DFT results

DFT (PBEsol) gives antimony on the selenium site (Sb_Se) (site 2 of 2) in ordered MgSe0.5Te0.5 (#8) (1-in-12 replacement) a total spin moment per cell of 1 μB and a maximum atom-resolved spin moment of 0.325 μB.